Simulation summary

formula, method, result
mixed Cl/CN-terminated Si(111) (Cl:CN = 2:1), VASP (PBE), reaction energy for surface grafting -0.388 eV per site; ionization energy 6.88 eV; electron affinity (EA) 6.31 eV
−1%-strained Si(111) with a mixed 2:1 H/Cl termination, VASP (PBE), reaction energy for surface grafting -0.220 eV per site; ionization energy 5.11 eV; electron affinity (EA) 4.63 eV
⅔ NC + ⅓ P on the C face of 3C-SiC(111) at +3% strain, GGA-PBEsol, reaction energy for surface grafting 0.488 eV per site
(111)-oriented diamond with surface coverages of ⅓ OH and ⅔ H under an applied strain of −1%, GGA-PBEsol, reaction energy for surface grafting 0.308 eV per site
(111) face of diamond strained by −2% with two-thirds of its sites occupied by hydrogen and one-third by bromine, GGA-PBEsol, reaction energy for surface grafting 0.264 eV per site